4H-carborundum (P63mc), point defect Zn_{Si}, 4H polytype, charge 0, spin 1, on the hexagonal site of Si, about Cs symmetry, nucleus: C with 3 Si at 1.85 to 1.87 Å and 1 Zn at 2.12 Å, with the most spin
functional: r²SCAN on HSE06 geometries
remark: in a test radical the isotropic part was over 25% off the all-electron value
¹³C Fermi contact term a: 30.1 MHz
dipolar ¹³C hyperfine coupling constant T (A∥ = a_iso + 2T): 18.1 MHz